Crystal; Space group; Theory; Remark; ΔE_H* − ΔE_CO* from RPBE [eV]
orthorhombic Be3Ta2; No. 63; RPBE; +1.90 eV and +1.32 eV on other faces; 1.20
rhombohedral Au6Ga3Sr2; No. 167; RPBE; +0.15 eV on another face; 0.42